Calculated properties

Ho₃Pt(0 0 1) surface [Pnma], Pt-terminated, with Ho beneath | DFT-r2SCAN | surface energy 1.2 J/m^2
La₅Ru₃Al₂(1 0 0) surface [I2₁3], terminated by half a layer of La₂Ru₂, with La beneath | DFT-r2SCAN | surface energy 1.1 J/m^2
YNiGe₂(1 3 1) surface [Cmcm], Ni-terminated, with Ge beneath | DFT-r2SCAN | surface energy 1.1 J/m^2
TmPtSi [Pnma], (001) surface, ending in PtSi over Tm | DFT-r2SCAN | surface energy 1.9 J/m^2
InSe [I4/mmm], (101) surface, ending in Se over In | DFT-r2SCAN | surface energy 0.2 J/m^2
Chevrel-phase TbMo₆S₈(11-20) surface, terminated by half a layer of S, with half a layer of S and Mo beneath | DFT-r2SCAN | surface energy 0.6 J/m^2
La₅AgZn₄(0 0 1) surface [P4/mmm], terminated by half a layer of Ag, with La beneath | DFT-r2SCAN | surface energy 1.0 J/m^2
Ni2FeO4 [Fd-3m], (110) surface, ending in half a plane of O over half a plane of Ni, half a plane of O and NiFeO2 | DFT-r2SCAN | surface energy 1.7 J/m^2
Ba₃Ga₂Al₃(10-11) surface [P6₃/mmc], terminated by half a layer of Ba, with Ba and Al beneath | DFT-r2SCAN | surface energy 0.7 J/m^2
HgCd₂S₃(1 0 0) surface [Cmc2₁], CdS-terminated, with HgS beneath | r2SCAN+rVV10 | surface energy 0.5 J/m^2
Sc3Ru2Sn [P4/mmm], (101) surface, ending in Ru over Sc | DFT-r2SCAN | surface energy 1.8 J/m^2
Cu2BeSiTe4 [I-42m], (001) surface, ending in half a plane of Cu over 2 Te | r2SCAN+rVV10 | surface energy 0.6 J/m^2
Mn₂B₃(1 3 1) surface [Cmcm], B-terminated, with B and MnB beneath | DFT-r2SCAN | surface energy 1.9 J/m^2
rocksaline MgMoN₂(10-11) surface, terminated by half a layer of Mg, with Mo beneath | DFT-r2SCAN | surface energy 3.0 J/m^2
Rb2WCl6 [C2/m], (001) surface, ending in RbCl3 over W | r2SCAN+U+rVV10 | surface energy 0.2 J/m^2
ZrRh [Pnma], (001) surface, ending in Zr over Rh | DFT-r2SCAN | surface energy 1.8 J/m^2
ScPdGa₂(1 1 0) surface [Cmcm], Sc-terminated, with Pd beneath | DFT-r2SCAN | surface energy 1.6 J/m^2
CeCu₂Ge₂(1 0 3) surface [I4/mmm], Cu-terminated, with Ge beneath | DFT-r2SCAN | surface energy 1.1 J/m^2
3R-silver indium oxide(11-20) surface, AgInO₂-terminated, with AgInO₂ beneath | DFT-r2SCAN | surface energy 1.0 J/m^2
Fe₅CoGe₆(1 0 0) surface [P2/m], terminated by half a layer of FeCo, with FeGe₃ beneath | DFT-r2SCAN | surface energy 1.5 J/m^2
C12H6Li2O4 [P21/c], (001) surface, ending in H over O | r2SCAN+rVV10 | surface energy 0.3 J/m^2
BaFe₄O₇(10-11) surface [P6₃/m], O-terminated, with O and Fe beneath | r2SCAN+U | surface energy 1.1 J/m^2
BaPd₄B(0 0 1) surface [Pnma], Pd-terminated, with Ba beneath | DFT-r2SCAN | surface energy 1.0 J/m^2
Mg₃CdSe₄(2 1 0) surface [P-43m], terminated by half a layer of Mg, with 2 Se beneath | r2SCAN+rVV10 | surface energy 0.8 J/m^2
Ca₂MgMoO₆(1 0 -1) surface [P2₁/c], O-terminated, with O beneath | DFT-r2SCAN | surface energy 1.2 J/m^2
MgAu₅Ga(1 0 0) surface [P4/mmm], terminated by half a layer of MgAu₂, with Au₃Ga beneath | DFT-r2SCAN | surface energy 0.9 J/m^2
MnP-type iron monophosphide(0 0 1) surface, P-terminated, with Fe beneath | DFT-r2SCAN | surface energy 2.2 J/m^2
bilayer strontium ruthenate(1 0 3) surface [I4/mmm], terminated by half a layer of O, with Sr beneath | DFT-r2SCAN | surface energy 1.4 J/m^2
Y₂NiIr₄Si₃(1 1 2) surface [P-4m2], IrSi-terminated, with Y₂NiIr₂Si beneath | DFT-r2SCAN | surface energy 1.8 J/m^2
NdRh₂Ge₂(0 0 1) surface [I4/mmm], terminated by half a layer of Nd, with Ge beneath | DFT-r2SCAN | surface energy 1.3 J/m^2
zincblende gallium arsenide(1 1 0) surface, GaAs-terminated, with GaAs beneath | DFT-r2SCAN | surface energy 0.7 J/m^2 [experiment: surface energy 0.87 J/m² ((110) face, fracture energy, fracture experiments)]
HfFe₄Al₈(1 1 0) surface [I4/mmm], terminated by half a layer of Fe, with 2 Al beneath | DFT-r2SCAN | surface energy 2.1 J/m^2